[rev-vdW-DF2] Bi_4 on unpassivated Ge(100) p(2×2) (buckled-dimer reconstruction), lowest-energy isomer identified, without surface reaction (remark: the same calculation in r2SCAN+rVV10 missed its lab check): average binding energy per atom of the supported cluster, free-atom reference (positive = bound) = 3.05 eV, fragmentation energy into adsorbed clusters of 2 and 2 atoms = 0.12 eV